Sc4CuC2Sb (P-6m2, hexagonal), Pb substitutional on Sb, substituted fraction x = 1/4 by DFT-r2SCAN (remark: doubtful: the cells may differ in a second way, such as a distortion that only some of them made, so their differences needn't come from the stated change) => ⟨d⟩ from the doped site to its 12 NNs 3.261 angstrom
cubic perovskite barium tin oxide, Lu substitutional on Ba, substituted fraction x = 1/8 by DFT-r2SCAN (remark: doubtful: the result may have an error that comes from the set-up or the analysis) => ⟨d⟩ from the doped site to its 12 NNs 2.813 angstrom